Calculated properties

r²SCAN predicts that GdNi₂Ga [Pna2₁] has a cell volume per atom of 16.0 A^3/atom.
r²SCAN+D4 gives SbSe₂ [C2/m] a cell volume per atom of 27.7 A^3/atom.
GGA-PBEsol predicts that Ti₂NbC₂ [C2/c] has a cell volume per atom of 12.2 A^3/atom.
r²SCAN gives RbMnGaF₆ [Pnma] a cell volume per atom of 14.6 A^3/atom.